Simulation summary

a 5-layer stack of WSe2 in AbA BcB AbA CaC AcA stacking, sites lettered from the bottom, anions in capitals
functional: optB86b-vdW
remark: not checked against measurements
lattice constant a (taken from the isolated layer and kept fixed): 3.297 Å
interlayer binding energy per van der Waals gap: 24.98 meV Å⁻²
change in electrostatic potential from the bottom vacuum to the top vacuum: 50.9 mV
vertical electric polarisation P_2D (upwards taken as positive): 0.451 pC/m

wurtzite Al0.75Sc0.25N with zirconium substituted on 6.25% of cation sites and a compensating cation-vacancy concentration of 2.08% of cation sites, (0001)-oriented film at +3% biaxial strain, single Al32Sc12Zr3N48 special quasirandom structure, monodomain
functional: r²SCAN+rVV10
remark: functionals disagree widely
frozen-ion piezoelectric constant e33: -0.19 C/m²
internal-strain contribution to the piezoelectric constant e33: 7.13 C/m²

gaseous GeH(SiH3)⁺, doublet, rearranged, cation of: hydrido(silyl)germanium
functional: ωB97X-D3(BJ)
energy of zero-point vibrations: 0.890 eV
harmonic frequency of the softest vibrational mode: 172 cm^-1
highest normal-mode frequency (harmonic): 2363 cm^-1

SiBrCH3* → SiCH3* + Br* on the Si-terminated NbSi2(10-12) surface
functional: RPBE//rev-vdW-DF2
remark: not checked against measurements
ΔrE for separately adsorbed species: -0.83 eV

reaction PtCl2(CO)2(g) + 2 SiH3CH3(g) → PtSi(s) + SiCl2(g) + 2 CO(g) + 3 H2(g) + 2 CH3(g)
functional: optB88-vdW//rev-vdW-DF2
remark: this method missed its lab check, putting depositions too far uphill
ΔE_elec of reaction: 3.89 eV
Gibbs free energy of reaction at 200 °C and 1 bar partial pressure of each gas: 0.28 eV
Gibbs free energy of reaction at 300 °C and 1 bar partial pressure of each gas: -0.38 eV
Gibbs free energy of reaction at 400 °C and 1 bar partial pressure of each gas: -1.03 eV

reaction MoO2F2(g) + 1/4 (CH3)3CNH2(g) → Mo(s) + CO2(g) + 1/4 NH3(g) + 2 HF(g)
functional: RPBE//rev-vdW-DF2
remark: this method missed its lab check, putting depositions too far uphill
ΔE_elec of reaction: 1.91 eV
Gibbs free energy of reaction at 200 °C and 1 bar partial pressure of each gas: 0.64 eV
Gibbs free energy of reaction at 300 °C and 1 bar partial pressure of each gas: 0.39 eV
Gibbs free energy of reaction at 400 °C and 1 bar partial pressure of each gas: 0.13 eV

zincite (ZnO), (V(Zn)–Cu(Zn)) defect complex, charge -1, spin 1, about Cs symmetry, nucleus: Zn with 4 O at 1.95 to 2.03 Å, 3.22 Å from the atom with the most spin, mean of 2 alike
functional: DFT-HSE06
remark: the isotropic part lacks core polarization
a_iso(⁶⁷Zn): -2.60 MHz
⁶⁷Zn anisotropic hyperfine constant b (A∥ = a + 2b): -0.41 MHz

a 6-atom Rh cluster on θ-TaN(0001), with a full layer of NH in the places of the next N, lowest flat-lying form
functional: DFT-PBEsol
remark: a lower flat form between the capping groups may have been missed; the program warned about an electronic state; an idealized termination; the flat form isn't level
shortest Rh-Rh bond length in the cluster: 2.31 Å
shortest bond length to surface H: 2.00 Å
net Bader charge of the cluster: -0.17 e
Hirshfeld net spin population N↑ − N↓ of the cluster: 4.1 Bohr magnetons
adhesion energy relative to the free cluster frozen in its supported geometry (positive = bound): 1.35 eV

gas-phase reaction BMe2(CH2tBu) → BMe2 + CH2tBu
functional: a collision-limit estimate on ωB97M(2)//PBE0-D3(BJ)
remark: not checked against measurements
log10 of the upper limit to the high-pressure-limit rate constant (s⁻¹) at 200 °C: -25.9
log10 of the upper limit to the high-pressure-limit rate constant (s⁻¹) at 300 °C: -17.8
log10 of the upper limit to the high-pressure-limit rate constant (s⁻¹) at 400 °C: -12.1

4H-SiC [P63mc], Y on Si's site, 4H polytype, charge 0, spin 1/2, on the quasi-cubic site of Si, about Cs symmetry, nucleus: C with 3 Si at 1.81 to 1.83 Å and 1 Y at 2.20 Å, 3.77 Å from the atom with the most spin, mean of 2 alike
functional: PBEsol on HSE06 geometries
¹³C Fermi contact term a: 3.37 MHz
¹³C anisotropic hyperfine parameter b (A∥ = a + 2b): 6.31 MHz
Voronoi spin population of the atom: 0.066 electrons

hydroxylated (-111) face of monoclinic-phase HfO2 with singly coordinated OH at 2.3 nm⁻² and bridging OH at 2.3 nm⁻², gain peak (mostly the umbrella of CH3 bonded to Si) in the infrared difference spectrum (after less before, reacting groups only, field normal to the surface, 20 cm-1 line width) of the step O-H* + SiMe2(NMe2)2 → O-SiMe2(NMe2)* + HNMe2, A_cell = 1.3 nm²
functional: r²SCAN+rVV10
remark: such values missed their lab check in r2SCAN+rVV10; the product may have lower forms
harmonic vibrational wavenumber ν̃: 1268 cm^-1

aqueous Si-Cl hydrolysis on post-halogen-etch Si (Si(SiH3)3-Cl cluster) with H3O⁺ as the acid, with 3 extra explicit water molecules and 1 M etchant, via an associative route
functional: PBE0-D3(BJ)/SMD//B3LYP-D4
remark: this method missed its lab check; probably too high, as the hydronium must stay beside the bond
overall free-energy barrier ΔG‡ (25 °C, largest climb from the reactants or any earlier minimum): 79.7 kJ/mol
log10 of the reaction rate per bond in 1/s from the Eyring equation at 25 °C with 1 M etchant: -1.2

monoclinic (P21/c) HfO2 with Sn on 6.25% of the cation sites, clamped to the polar phase's (001) plane at +2% biaxial strain, in its own lowest orientation, one quasi-random Hf30Sn2O64 cell
functional: r²SCAN+rVV10
average effective coordination number of Sn: 6.3
average first-shell bond length of Sn: 2.100 Å
average effective coordination number of Hf: 6.7
average first-shell bond length of Hf: 2.123 Å
average effective coordination number of O: 3.4
average first-shell bond length of O: 2.124 Å

substitutional F at the O site in an amorphous HfO2 stack between TiN(001) electrodes, distance to the outermost electrode plane 2.0 Å, interface 1, neighbours: 2 Hf, 1 Ti, sheet density 8.6×10¹³ cm⁻²
functional: DFT-PBEsol
remark: one site in one model; only its sign was checked against measurements
ΔΦB,n (> 0 when the effective work function increases): -0.13 eV

clean (001) face of TiSi2 in the C54 structure, Si atom (in SiH2; bonded to 2 H, and to 2 Si and Ti of the surface) of reacted SiH2I2 (split into SiH2 (on Si and Ti) and 2 × I (on Ti)), surface coverage 0.64 nm⁻²
functional: r²SCAN ΔSCF on r²SCAN+rVV10 geometries
remark: not checked against measurements; the thin slab distorts; the surface is metastable, as it has a lower form; other products may be lower
EB(Si 2p3/2) + Φ(adsorbate-free surface) − EB(Si 2p3/2, Si bonded to 2 H and 2 I in SiH2I2 gas): -4.86 eV
initial-state Si 2p3/2 binding-energy shift vs. Si bound to 2 H and 2 I in SiH2I2(g), with the adsorbate-free surface's work function added: -1.97 eV
final-state (screening) part of the Si 2p3/2 shift (relative to Si bonded to 2 H and 2 I in gaseous SiH2I2, after adding the adsorbate-free surface's work function): -2.89 eV

β-Si3N4 (0001) with surface densities of 6.0 nm⁻² for NH2 and 6.0 nm⁻² for NH, Hf atom (in H7HfIN3Si; bonded to 3 N, and to 4 N of the surface) of the adsorbed product of the step Hf-N-H* + SiH2I2 → Hf-N-SiH2I* + HI (earlier: HfCl4 binds at N-H and loses Cl as HCl, then NH3 replaces the grafted group's Cl with NH2, releasing HCl (three times)), surface coverage 0.67 nm⁻²
functional: PBEsol ΔSCF on r²SCAN+rVV10 geometries
remark: not checked against measurements; the product may have lower forms; less sure for a transition metal in a compound
Hf 4f7/2 chemical shift referenced to the hafnium atom bonded to 4 Cl in the free HfCl4 molecule: -4.89 eV

vitreous AlN, reaction Al-N + HF → Al-F + H-N of one molecule with one Al-N bond, at one 1.86 Å bond picked for a low product, with the attacked Al bonded to 4 N, and the leaving N to 4 Al at angles of 94°, 101° and 139° to the bond
functional: PBE0-D3(BJ) on r²SCAN+rVV10 geometries
remark: a learned potential made the glass; the molecule falls apart with no barrier; the attacked bond doesn't fully break
calculated Eg (supercell, Γ, product state): 4.63 eV

Rh atom dissolved interstitially in amorphous Ta50N32O18, initially placed in the largest voids and relaxed, averaged over sites
functional: PBEsol on r²SCAN geometries
remark: the same calculation in r2SCAN missed its lab check; a learned potential made the glass; the glass settled further at some sites; other atoms move most in some hops; single hops understate the barrier to diffusion
energy barrier of the most facile single hop: 1.83 eV
insertion energy at the transition state of the easiest hop, with respect to bulk Rh: 1.70 eV

α-Al2O3 [R-3c], point defect Hf(Al), q = +1, without phonon-carrier scattering, orientational average
functional: HSE06 (partly with r²SCAN force constants) + T-matrix and Boltzmann transport
remark: the same calculation in r2SCAN missed its lab check on dopants that give free carriers; the defect's scattering is probably a little low; may not be converged in the phonon mesh
defect concentration for a 10% reduction in lattice thermal conductivity at 300 K: 1.4e+19 cm⁻³
defect concentration for a 50% reduction in lattice thermal conductivity at 300 K: 2.8e+20 cm⁻³

amorphous ternary oxide containing indium and gallium in a mole ratio of 2 to 1, O atom (bonded to 3 In and 1 Ga; 3.91 Å from the defect) at interstitial H (charge -1; as H on metal; nearest metals In at 1.8 Å, In at 2.2 Å, In at 2.5 Å, In at 3.0 Å and In at 3.2 Å)
functional: DFT-r2SCAN
remark: not checked against measurements; a learned potential made the glass; usually not the lowest form at this charge; includes a lasting rearrangement of the glass; without the cell's charged background, about 0.2 eV higher per unit of positive charge; with the core hole its sign may differ
O 1s binding energy shift without final-state effects, relative to the O average in the defect-free film: 0.22 eV
initial-state ΔBE(O 1s) vs. the same atom without the defect: -0.12 eV

Ru(cyclo[CCHCHCHCH])(C2H5)(CO)2 on Ru(10-11)
functional: rev-vdW-DF2
remark: a ligand is bound by another atom than usual; a pose with a barely broken bond is lower; some starts fell apart, so it may be short-lived
longest C-O bond length in the adsorbate: 1.25 Å

Ag atom dissolved interstitially in amorphous Ru37Ta37N26, initially placed in the largest voids and relaxed, averaged over sites
functional: PBEsol on r²SCAN geometries
remark: the same calculation in r2SCAN missed its lab check; a learned potential made the glass; single hops understate the barrier to diffusion
energy barrier of the most facile single hop: 1.55 eV
insertion energy at the transition state of the easiest hop, with respect to bulk Ag: 3.59 eV

the gas-phase dissociative electron attachment e⁻ + nOctSH → CH3CH2CH2CH2CH2CH2CH2CH2⁻ + SH, parent molecule: 1-octanethiol
functional: B2GP-PLYP-D3(BJ)//ωB97X-D3(BJ)
remark: not checked against measurements
thermodynamic threshold (T = 0 K): 3.13 eV

ionization of the monoanion [CrCl4(H2O)2]⁻ to the dianion [CrCl4(OH)(H2O)]²⁻ and H⁺ in aqueous media
functional: ωB97M-V/SMD//B3LYP-D4 with no outer waters and a literature proton hydration energy
remark: this method missed its lab check; the method's mean absolute error on like measurements is 4.1 log units
−log₁₀ Ka (T = 25 °C): 8.3
ΔG°_rxn(25 °C): 47.2 kJ/mol

(101) face of alpha-cristobalite SiO2 with 2.4 O-bound trimethylsilyl groups and 2.4 OH groups per square nanometre, Cl atom (in BCl2; bonded to B; one of 2 alike) of reacted BCl3 (split into CH3BCl2 (with CH3 from the slab, with no bond to the surface) and Cl (on Si)), surface coverage 0.61 nm⁻²
functional: r²SCAN+rVV10
remark: one of several forms of this termination; other products may be lower
Cl-B bond distance: 1.76 Å
height relative to the topmost heavy atom of the surface before adsorption: 1.4 Å

amorphous 2:3:1 indium-gallium-zinc oxide, O atom (bonded to 2 Ga and 2 Zn; 2.65 Å from the defect) at an O vacancy holding two H (charge +2; as one H on metal and a hydroxyl; the missing O was bonded to 1 In and 2 Ga; nearest metals Ga at 2.0 Å, In at 2.0 Å, Ga at 2.5 Å, Zn at 3.5 Å and Ga at 3.5 Å)
functional: HSE06 on r²SCAN geometries
remark: such values missed their lab check; a learned potential made the glass
¹⁷O quadrupole coupling constant (C_Q): -1.98 MHz

model 2 of the a-SiO2/a-InGaZnO4 interface with a nearby oxygen vacancy, 1.8 Å into the amorphous SiO2 from interface 1, total charge +1, reaction: among the atoms of Si-H-Si, a step that breaks In-O, In-O, Zn-O, O-Si and Si-H and forms In-O, In-O, Si-Si and O-H
functional: r²SCAN + harmonic transition-state theory
remark: one path at one site in one model; a more direct path may be much lower; more than one step, with one saddle converged; the products have a lower arrangement; only H's modes are counted; no tunnelling; not checked against measurements
ratio of reverse rate constants for H and D, kr(H)/kr(D), at 125 °C: 4.0
ratio of reverse rate constants for H and D, kr(H)/kr(D), at 400 °C: 2.4

gas-phase ion-pair formation e⁻ + TiCp(NH2) → Ti(NH2)⁺ + Cp⁻ + e⁻
functional: PBE0-D3(BJ)//ωB97X-D3(BJ)
remark: not checked against measurements
thermodynamic threshold (T = 0 K): 8.86 eV

zincblende Si0.5Ge0.5, point defect V(Ge), chemically ordered alloy, total spin moment of 0 μ_B in the 0 charge state and 1 μ_B in the -1 charge state
functional: DFT-HSE06
remark: the same atoms are lower as another defect; the spin is unsure; such energies were too low in their lab check
vertical emission energy for radiative electron capture at charge state 0: 0.37 eV
vertical optical transition energy for electron ionization at q = -1: 0.73 eV
Eem^vert (h⁺ capture, initial q = -1): 0.36 eV
optical ionization energy (vertical) for hole detrapping from charge 0: 0.72 eV

cubic GaP, point defect Ga(i), charge +2, spin 1/2, about Td symmetry, nucleus: Ga with 4 P at 2.41 Å and 6 Ga at 2.87 Å, part of the defect and with the most spin
functional: DD-PBE0 on HSE06 geometries
Voronoi spin population of the atom: 0.212 electrons

bond scission of adsorbed HN(CH3)2 that gives CH3NHCH2* and H* on rhodium (111)
functional: RPBE//rev-vdW-DF2
remark: not checked against measurements
ΔrE for separately adsorbed species: 0.02 eV

ZrO2:Ni (Pca2₁, 9.38% cation-site substitution, 4.69% of O sites vacant for charge balance), zero stress, single Zr29Ni3O61 SQS, homogeneous polarization switching via Pbcm, O ions crossing the cation planes
functional: r²SCAN+rVV10
remark: not checked against measurements
polarization switching barrier: 141.6 meV per formula unit
ΔE between final and initial polarization states, E_final − E_initial, with dopants kept on their original sites: 39.8 meV per formula unit
Ps along c (ΔP/2): 72.5 μC cm⁻²